Simulation summary

At the DFT (LDA) level, Ca2Li3Sc3 (space group Amm2, orthorhombic) (remark: doubtful: the cell and its end members may not have kept one structure) shows an E_mix (ref. Ca5Sc3 and Li5Sc3, both Cmmm) of 27.25 meV atom⁻¹.